DFT results

According to PBEsol ΔSCF on r²SCAN+rVV10 geometries, a C atom (in C5H7O2; bonded to 3 H and C; one of 2 alike) of reacted acetylacetone (enol) (split into C5H7O2 (on Zr) and H (on O)) on bare, unpassivated (-111) surface of the monoclinic polymorph of ZrO2 (surface coverage 0.75 nm⁻²) (remark: not checked against measurements; other products may be lower) has a core-level shift of C 1s with respect to the C bonded to 3 H and C in gaseous acetylacetone, averaged over 2 such atoms of -0.94 eV.